When KCaPmBr6 (P-31c) is calculated with r2SCAN+rVV10 shifted to the HSE06 gap, the static refractive index n(0) is 1.75, the electronic part of the relative permittivity (ε_el) is 3.05, the n at 589 nm is 1.78, the long-wavelength refractive-index anisotropy is 0.013, the birefringence value (Δn) at λ = 589 nm is 0.014 and the Abbe number is 31.